{"formula": "orthorhombic Li3AlSb2", "sg": "Ibam, #72", "xc": "r2SCAN+rVV10", "net magnetic moment [μB per atom]": 0.00}
{"formula": "tetragonal SrRu2Sb2", "sg": "I4/mmm, #139", "xc": "DFT-r2SCAN", "width of the hyperbolic range of photon energy [eV]": 0.00, "chroma C*": 13, "lightness L*": 74, "redness a*": -4, "yellowness b*": 12, "least plasma energy over polarisations [eV]": 2.99}